Formula & Case & Theory & Remark & Result \\
\hline
P-doped silica glass (PSG, atomic P/Si = 1/8, Si$_{32}$P$_{4}$O$_{74}$ supercell) & reaction Si-O + HF → Si-F + H-O of one molecule with one Si-O bond, at one 1.62 Å bond picked as typical, with the attacked Si bonded to 4 O, and the leaving O to 2 Si at an angle of 148° to the bond, in the product & r²SCAN+rVV10 & the glass is a bond-switching model & Si–O distance (attacked atom to leaving atom) 2.91 angstrom; Si–F distance (attacked atom to the molecule's F) 1.59 angstrom; separation between the incoming molecule's F and the transferred H 2.93 angstrom; O(leaving)–H(transferred) distance 0.97 angstrom \\
organosilicate glass (SiCOH) with 25% of its bridges as Si-CH$_{2}$-Si (Si$_{32}$C$_{16}$O$_{48}$H$_{32}$ model) & reaction Si-O + H2 → Si-H + H-O of one molecule with one Si-O bond, at one 1.62 Å bond picked for a low product, with the attacked Si bonded to 4 O, and the leaving O to 2 Si at an angle of 162° to the bond, in the product & r²SCAN+rVV10 & the glass is a bond-switching model & Si–O distance (attacked atom to leaving atom) 2.91 angstrom; internuclear distance r between the target silicon and the molecule's hydrogen atom that attacks it 1.46 angstrom; H(attacking)–H(transferred) distance 3.11 angstrom; O(leaving)–H(transferred) distance 0.97 angstrom \\
amorphous SiO$_{2}$ with one OH group per six Si atoms (Si$_{36}$O$_{75}$H$_{6}$ model) & reaction Si-O + NH3 → Si-NH2 + H-O of one molecule with one Si-O bond, at one 1.63 Å bond picked for a low transition state, with the attacked Si bonded to 4 O, and the leaving O to 2 Si at an angle of 138° to the bond, in the product & r²SCAN+rVV10 & the glass is a bond-switching model & Si–O distance (attacked atom to leaving atom) 2.77 angstrom; Si–N distance (attacked atom to the molecule's N) 1.73 angstrom; separation between the incoming molecule's N and the transferred H 1.66 angstrom; O(leaving)–H(transferred) distance 1.01 angstrom \\
H-free amorphous silicon oxycarbide with 9 at.% C (Si$_{42}$C$_{10}$O$_{64}$ model) & reaction Si-O + HCl → Si-Cl + H-O of one molecule with one Si-O bond, at one 1.68 Å bond picked for a low product, with the attacked Si bonded to 3 O and 1 C, and the leaving O to 2 Si at an angle of 125° to the bond, in the product & r²SCAN+rVV10 & the glass is a bond-switching model & Si–O distance (attacked atom to leaving atom) 3.62 angstrom; Si–Cl distance (attacked atom to the molecule's Cl) 2.06 angstrom; separation between the incoming molecule's Cl and the transferred H 2.12 angstrom; O(leaving)–H(transferred) distance 0.97 angstrom \\